compound	space group	system	functional	remark	result
CsCl-type ruthenium monoaluminide	-	neutral Ru on the Al site, 32-atom supercell, Al-rich conditions	TPSS	doubtful: it includes the strain energy of another functional's geometry	formation enthalpy 3.7 eV
Hf2Zr3Pb	P-6m2	neutral Pb vacancy, 24-atom cell	DFT (PBE)	-	DOS within ~0.4 eV of EF 0.997 states/eV per atom
rhombohedral Zr₂CN	R-3m	-	DFT (r2SCAN)	-	length of lattice vector a 3.288 Å; lattice constant c 16.14 Å; theoretical density 6.873 g/cc; mean nearest-neighbour distance 2.322 Å; separation of the closest pair of atoms 2.317 Å
monoclinic GST225	Cm	(010) face, 9.0 Å thin film	DFT-LDA	doubtful: it includes the strain energy of another functional's geometry	surface formation energy 0.3 J/m²
ZrNb3B8	P6/mmm	-	DFT (PBEsol)	-	DOS within ~0.4 eV of EF 0.292 states/eV per atom
HfGe2	-	(001) film, about 9 Å thick, with Nb for the outermost Hf	DFT (PBE)	-	DOS within ~0.2 eV of EF 0.374 states/eV per atom
monoclinic Mg₂Cd₂HgSSe₄	Pm	-	DFT-LDA	doubtful: it includes the strain energy of another functional's geometry	alloy formation enthalpy from the R3m parent compounds Cd₄HgSSe₄ and Mg₄HgSSe₄ 3.594 meV/atom
In4Ga4Se3STe4	-	sheet	HSE06@PBE	doubtful	VBM depth below vacuum 5.8 eV